Calculated properties

crystal  symmetry  functional  bulk modulus K [GPa]
orthorhombic NaAl<sub>3</sub> intermetallic  Cmcm  r²SCAN  49